[PBEsol] K2RbErI6 [R3]: highest spin moment of any atom = 2.721 Bohr magnetons
[LDA+U] VIn3O4Cl4 [Fmm2]: highest spin moment of any atom = 1.932 Bohr magnetons
[WC] cubic NbNi3 [Pm-3m] (remark: doubtful: the smearing may have much effect on the result): highest spin moment of any atom = 0.000 Bohr magnetons
[optB88-vdW+U] Fr2MnI2Cl4 [I4/mmm], +1% biaxial strain in the (001) plane: highest spin moment of any atom = 3.892 Bohr magnetons